Calculated properties

RPBE run on Al8Mo3 (C2/m), interstitial C next to a vacancy of Al, vacancy on the 4i Al site whose nearest neighbor is Al at 2.65 Å, cell with β = 101° (remark: not checked against measurements) finished: relative formation energy of C (most stable site = 0) under extreme Al-rich conditions, at which a native defect forms at no energy cost = 2.01 eV, relative formation energy of C (most stable site = 0) under extreme Mo-rich conditions, at which a native defect forms at no energy cost = 1.12 eV, E_f − E_f,min for C sites at mid-range chemical potentials = 1.56 eV
r²SCAN+rVV10 run on otherwise H-terminated Si(110), band of the Si-Cl stretch of Cl bonded to Si (one mode per cell) at the reacting site before the step Cl* + H* → HCl(g) (at two bonded surface atoms (Si-Cl and Ge-H)), cell area 1.3 nm² finished: ⟨d⟩ of the stretching bonds = 2.087 Å, Cartesian spring constant between the bonded atoms along the internuclear axis = 12.8 eV/Å²
HSE06 run on hexagonal La2O3, nearest-neighbor O_i–O_i pair, charge -1, spin 1/2, about C1 symmetry, nucleus: O with 4 La at 2.34 to 2.42 Å and 1 O at 2.49 Å, 2.49 Å from the atom with the most spin (remark: this charge is never the stable one) finished: ¹⁷O A_iso = -19.4 MHz, anisotropic ¹⁷O hyperfine coupling constant b (A∥ = a + 2b) = -16.3 MHz, quadrupolar coupling constant χ of oxygen-17 = -0.61 MHz, EFG asymmetry parameter η = 0.32, net spin within the atom's Voronoi cell = 0.092 electrons, PAW-sphere s spin population of the atom = 0.003 electrons
r2SCAN run on initially bare Ge(100), with buckled dimers (p(2×2)), then modified (added HBr: 1.6 per nm²), recoil ejection of Br from the surface, kick along the outward normal to the Br atom, which has 1 Br-Ge bond to the surface and is outermost, 1.28 nm² cell at 0 K (remark: this method missed its lab check on differences between elements' cohesive energies) finished: energy to remove a neutral Br atom to infinity without relaxation = 3.29 eV
RPBE run on cubic Al3Sc (Pm-3m), L1_2 structure, at 2 GPa hydrostatic tension, uniaxial tension along [100], other stresses relaxed, stress and strain measured from the hydrostatically stretched state (remark: past the first instability in r2SCAN) finished: σ_true at 12.5% tensile strain = 11.0 GPa, σ_true at 15% tensile strain = 11.7 GPa, σ_true at 17.5% tensile strain = 12.3 GPa, σ_true at 20% tensile strain = 13.1 GPa, σ_true at 22.5% tensile strain = 13.7 GPa, σ_true at 25% tensile strain = 14.1 GPa
harmonic transition-state theory on r²SCAN+rVV10//rev-vdW-DF2 run on dissociation of adsorbed HCN into adsorbed CH and adsorbed N on the Si-terminated (10-12) surface of NbSi2 precovered with 2.0 N per nm², surface cell area 1.53 nm² (remark: the same calculation in rev-vdW-DF2 missed its lab check on clean surfaces' barriers; the surface itself rearranges; the search may have missed a lower arrangement of the layer; any barrier to entering the layer is left out) finished: log10 γ (reaction probability per gas-phase collision with the surface, no blocking by the layer, 300 °C) = 0.0
HSE06 run on H_i near the Si3N4/Al0.25Ga0.75N interface, both polar faces of Al0.25Ga0.75N, Si3N4 side of interface 2 between N-polar Al0.25Ga0.75N(000-1) and amorphous Si3N4, depth 5.7 Å, coordinated by 1 N in the +1 charge state and 1 Si in the -1 state (remark: one site in one model; the defect moves or rebonds away from this site; its depth differs with its charge) finished: net spin magnetic moment in charge state -1 = 0.00 μ_B, shortest bond distance from the H atom, to a neighbouring Si, charge state -1 = 1.459 Å, atomic charge of H in the intrinsic atomic orbital basis, charge state -1 = -0.18 e
LAK on r²SCAN geometries run on amorphous oxide with a metal composition of In:Ga:Zn = 2:3:1, In atom (neighbours O at 2.11, 2.13, 2.14, 2.18 and 2.23 Å; nearest metal Ga at 2.95 Å; 4.95 Å from the defect) at an O vacancy with one H 2.3 Å away (charge 0; as H on metal; the missing O was bonded to 2 Ga and 1 Zn; the metals nearest to the vacant site are Ga at 1.6 Å, Zn at 2.6 Å, Ga at 2.9 Å, Zn at 3.4 Å and Ga at 3.4 Å) (remark: not checked against measurements; a learned potential made the glass; the isotropic part lacks core polarization; this form is never the stable one in HSE06) finished: A_iso(¹¹⁵In) = 247 MHz, weakest principal hyperfine coupling to the indium-115 nucleus = 242 MHz, A_mid(¹¹⁵In) (hyperfine principal value of intermediate magnitude) = 242 MHz, largest-magnitude eigenvalue of the In-115 hyperfine matrix = 257 MHz